Calculated properties

Calculations on the reaction As-Se + HCl → As-Cl + H-Se of one molecule with one As-Se bond in vitreous As$_{2}$Se$_{3}$ (post-reaction structure for a 2.41 Å scissile bond chosen as representative, where the attacked arsenic had 3 Se ligands and the leaving selenium bound 2 As at 93° to the bond) with r²SCAN+rVV10 (remark: a learned potential made the glass) yield a distance from the attacked As to the leaving Se of 3.97 Å, a distance from the attacked As to the molecule's Cl of 2.29 Å, a distance from the molecule's Cl to the transferred H of 4.49 Å and a distance from the leaving Se to the transferred H of 1.48 Å.